amorphous InGaZnO<sub>4</sub> cooled from the melt at 270 K/ps, In atom (bonded to 5 O; 2.92 Å from the defect) at an O vacancy (charge +2; the missing O was bonded to 2 In and 1 Ga; nearest metals In at 2.6 Å, In at 2.6 Å, Zn at 2.8 Å, In at 2.9 Å and Ga at 3.1 Å) by DFT (r2SCAN) (remark: such values missed their lab check, which had only other elements; a learned potential made the glass) → quadrupole coupling C_Q of ¹¹⁵In 459 MHz, field-gradient asymmetry η 0.80
Si<sub>3</sub>N<sub>4</sub>/Al<sub>0.25</sub>Ga<sub>0.75</sub>N structure with polar interfaces, N atom (bonded to 2 Si at 1.73 Å and 1 Ga at 1.91 Å; 3.7 Å from the defect's centre; 1.2 Å into the amorphous Si3N4 from the interface at the metal face (0001) of Al0.25Ga0.75N) at interstitial H (charge -1; 0.9 Å into the amorphous Si3N4 from the interface at the metal face (0001) of Al0.25Ga0.75N) in a stack by hybrid DFT (HSE06) (remark: one small model of the interface; a bond of the stack has broken) → intrinsic-atomic-orbital (IAO) charge of N (ground state) -1.08 e
reaction [VOF<sub>2</sub>(H<sub>2</sub>O)<sub>3</sub>] + F⁻ ⇌ [VOF<sub>3</sub>(H<sub>2</sub>O)]⁻ + 2 H<sub>2</sub>O in aqueous solution by PBE0-D3(BJ)/SMD//B3LYP-D4 with no outer waters (remark: the same calculation in ωB97M-V/SMD missed its lab check; the method's mean absolute error on like measurements is 8.8 log units) → log10 of the binding constant at 25 °C 18.6
anatase TiO2 with 1 Te for Ti in 16 formula units, stress-free, space group C2, the ideal anatase cell's axes a ≤ b by r2SCAN+rVV10 (remark: this method missed its lab check; functionals give different space groups) → soft-mode frequency along a 234 cm-1, soft-mode frequency along b 234 cm-1, soft-mode frequency along c 53 cm-1
MnP-type NiSi 104° (2 -3 5)/(-1 0 -1) asymmetric GB by DFT (PBEsol) (remark: not checked against measurements; may depend on the cell's size) → grain boundary energy 0.95 J/m²
third intermediate in the aqueous cleavage of the Si-O bond of Si(OSiH3)F2-OSiH3 (a cluster model of SiO2) by H3PO4 with H3O⁺, 3 further explicit waters, etchant at 1 mol/L, its parts already together, associative path; at this point: adduct by B3LYP-D4/C-PCM → Si-O distance (bond to the leaving group) 1.900 Å
an isolated pair of neutral Al and Ge atoms, lowest electronic state found, relative to the separate atoms by scalar-relativistic CCSD(T) (remark: not checked against measurements) → interaction energy (0.2 Å apart) 7956.7 eV, interaction energy (0.25 Å apart) 4997.1 eV, interaction energy (0.3 Å apart) 3269.4 eV, interaction energy (0.35 Å apart) 2210.8 eV, interaction energy (0.4 Å apart) 1542.5 eV, interaction energy (0.45 Å apart) 1113.0 eV
shorted SrRuO<sub>3</sub>(001)/BaTiO<sub>3</sub>(001)/SrRuO<sub>3</sub>(001) MFM stack (tetragonal P4mm ferroelectric, RuO<sub>2</sub> electrode termination), 25 cation planes thick, ending in BaO, cubic perovskite SrRuO3 strained to fit the film, abrupt single-domain model, planes counted from the interface that the polarization points away from by r2SCAN+rVV10 (remark: not checked against measurements) → mean cation Bader charge in cation plane 19 1.56 e, mean cation Bader charge in cation plane 20 2.30 e, mean cation Bader charge in cation plane 21 1.56 e, mean cation Bader charge in cation plane 22 2.30 e, mean cation Bader charge in cation plane 23 1.56 e, mean cation Bader charge in cation plane 24 2.28 e
h-BN (P63/mmc), interstitial Fe by DD-RSH-CAM (remark: a lower state may be missing; this method missed its lab check) → highest stable charge 2 e, lowest stable charge -1 e
gas-phase dissociation InCl2(OMe) → InCl(OMe) + Cl by r2SCAN-D4//ωB97X-D3(BJ) (remark: not checked against measurements) → bond dissociation energy at 0 K 3.60 eV
amorphous HfO2 on amorphous Al2O3, model's 2 O atoms bonded to two Hf in the amorphous HfO2 in a stack by PBEsol on HSE06 geometries (remark: atoms' shifts narrowly missed their lab check; one small model of the interface) → mean initial-state O 1s binding-energy shift (relative to the mean line inside the amorphous HfO2) -0.54 eV, lowest initial-state O 1s binding-energy shift (relative to the mean line inside the amorphous HfO2) -0.59 eV, highest initial-state O 1s binding-energy shift (relative to the mean line inside the amorphous HfO2) -0.48 eV
AlN(10-10), with one F on each top Al and one H on each top N, after adsorbing 8.6 HF per nm², 0.93 nm² surface cell by RPBE//r2SCAN+rVV10 (remark: a rebuilt layer, which a real surface needn't reach) → shift of the vacuum level from the unmodified surface (against the potential deep in the slab) -1.07 eV
low-k organosilicate glass (SiCOH) with a 2:3 CH3:Si ratio (Si<sub>27</sub>C<sub>18</sub>O<sub>45</sub>H<sub>54</sub> supercell), reaction Si-CH3 + HBr → Si-Br + CH4 of one molecule with one Si-CH3 bond, representative scissile bond of 1.84 Å, attacked Si center bearing 3 O and 1 C, departing C bearing 3 H and 1 Si, angled 110°, 112° and 112° from that bond by PBE0-D3(BJ) on r2SCAN+rVV10 geometries (remark: not checked against measurements; the glass is a bond-switching model) → energy of the molecule beside the bond before it reacts (relative to the free gas and the empty glass) -0.40 eV
gaseous HfCl2I, name: dichloroiodohafnium by ωB97M-V without VV10//ωB97X-D3(BJ) (remark: not checked against measurements) → mean static electronic polarizability 15.6 Å³
amorphous indium gallium oxide (In:Ga = 3:1 in atomic ratio) with interstitial hydrogen, sample #5, 180 atoms by DD-PBE0 + transition-state theory with r2SCAN prefactors (remark: a learned potential made the glass; the activation energy is too high, to judge by measurements) → activation energy of the defect's diffusivity (charge +1, 100 to 400 °C) 1.57 eV, log10 of the diffusivity's Arrhenius prefactor in cm²/s (charge +1, 100 to 400 °C) -1.1
clean W(110) surface, C atom (bonded to 3 H and O; one of 4 alike) of intact adsorbed Hf(OMe)4, adsorption density 0.88 nm⁻² by r2SCAN ΔSCF on r2SCAN+rVV10 geometries (remark: not checked against measurements) → core-level C 1s binding-energy shift (relative to C bonded to 3 H and O in gaseous Hf(OMe)4, after adding the adsorbate-free surface's work function) -0.99 eV, initial-state part of the C 1s shift (relative to C bonded to 3 H and O in gaseous Hf(OMe)4, after adding the adsorbate-free surface's work function) 1.37 eV, final-state (screening) part of the C 1s shift (relative to C bonded to 3 H and O in gaseous Hf(OMe)4, after adding the adsorbate-free surface's work function) -2.36 eV
wurtzite Ga0.75Sc0.25N with B on 2.08% of the cation sites, stress-free, one quasi-random Ga35Sc12BN48 cell by r2SCAN+rVV10 → effective coordination number of N 3.8, mean bond length of N 1.961 Å
bare Ru(0001), (cyclopentadienyl)tris(dimethylamido)hafnium adsorbed on a full inhibitor layer of C6H6 (bound by C6H6 → C6H6*; 2.5 per nm²), 1.57 nm² cell by r2SCAN+rVV10 → shortest distance from the molecule's H to an inhibitor's H 2.04 Å, height of the precursor's Hf above the undisturbed layer's top heavy atom 4.3 Å, net Bader charge of the adsorbed molecule 0.01 e
Si (001) (2×1 phase, H-capped elsewhere), band of the Si-H stretch of SiH bonded to three Si (2 modes per cell) at the reacting site after the step Cl* + H* → HCl(g) (with one atom from each of two neighbouring top atoms that aren't dimerised (SiH-Cl and SiH-H); each site atom also has an outer H), cell area 2.4 nm² by r2SCAN+rVV10 (remark: not checked against measurements; this method's intensities are noisy on Si and Ge, and weak ones by twofold or more; the product may have lower forms) → infrared intensity (per cell, field normal to the surface) 36 km/mol
the gas-phase oxidative addition Ru(CO)3 + H2 → RuH2(CO)3 by PW6B95-D3(BJ)//ωB97X-D3(BJ) (remark: the same calculation in ωB97M-V missed its lab check on transition metals' reaction enthalpies) → reaction enthalpy at 298 K -112.4 kJ/mol
monoclinic gallium oxide, carbon dopant on an oxygen site (C<sub>O</sub>), triply coordinated O position with two Ga neighbors on tetrahedral sites, C shifts off-site during optimization, much like an interstitial next to a vacancy, +4 charged defects at 1×10²⁶ m⁻³, no scattering by free electrons or holes, mean over directions by HSE06 (partly with r2SCAN force constants) + T-matrix and Boltzmann transport (remark: the same calculation in r2SCAN missed its lab check on dopants that give free carriers; the defect's scattering is probably a little low; rough, as an atom is too loosely held to be harmonic) → lattice thermal conductivity at 200 K 9.63 W/(m K), lattice thermal conductivity at 400 K 6.58 W/(m K), lattice thermal conductivity at 600 K 5.08 W/(m K)
Cu (Fm-3m), Mn on Cu's site at the intrinsic stacking fault on (111) by PBEsol on r2SCAN geometries (remark: not checked against measurements) → segregation energy (on the site nearest the fault plane, negative if bound) 0.003 eV
clean Co(0001) surface, surface Co atom (bonded to 9 Co, and to C of the adsorbate; 0.2 Å above the adsorbate-free surface's top heavy atom; one of 2 alike) beside intact adsorbed Mo(CO)6, adsorption density 1.19 nm⁻² by r2SCAN ΔSCF on r2SCAN+rVV10 geometries (remark: its lab check passed, but had no case like this; its calibration, in a metal, may not carry over; at best metastable, as a reacted form is lower; about the mean of a spin-split line) → core-level Co 2p3/2 binding energy (from the Fermi level, calibrated to one measured line) 778.32 eV
amorphous InGaZnO_x (In/Ga/Zn molar ratio 3/1/1), In atom (bonded to 5 O; to 6 O without the defect; 3.09 Å from the defect) at interstitial H (charge +1; as a hydroxyl; nearest metals In at 2.5 Å, In at 2.8 Å, In at 2.9 Å, In at 3.1 Å and In at 3.1 Å) by DFT (r2SCAN) (remark: such values missed their lab check, which had only other elements; a learned potential made the glass) → quadrupole coupling C_Q of ¹¹⁵In 123 MHz, field-gradient asymmetry η 0.64